Computed values

When the Al(i) defect in N2OSi2 (Cmc21, No. 36) is calculated with DFT-HSE06 (remark: the guest may have taken a host atom's site), the shortest Al–O bond length, q = 0 is 1.72 Å and the shortest Al–O bond length, q = -1 is 1.73 Å.
When the Al(Hf) defect in hafnon (HfO4Si) is calculated with DD-RSH-CAM, the shortest Al–O bond length, q = +1 is 1.85 Å, the off-center distance of the Al dopant, charge state +1 is 0.47 Å, the shortest Al–O bond length, q = -1 is 1.96 Å and the off-center distance of the Al dopant, charge state -1 is 0.31 Å.
We ran DFT-HSE06 on the Al(Pb) defect in ordered PbZr0.5Ti0.5O3 (R3m, No. 160) (lattice site of multiplicity 3 and Wyckoff letter a, bonded to 9 O, bond lengths averaging 2.77 Å) and found that its shortest Al–O bond length, q = +1 is 1.80 Å, its off-center distance of the Al dopant, charge state +1 is 1.48 Å, its shortest Al–O bond length, q = 0 is 1.80 Å and its off-center distance of the Al dopant, charge state 0 is 1.44 Å.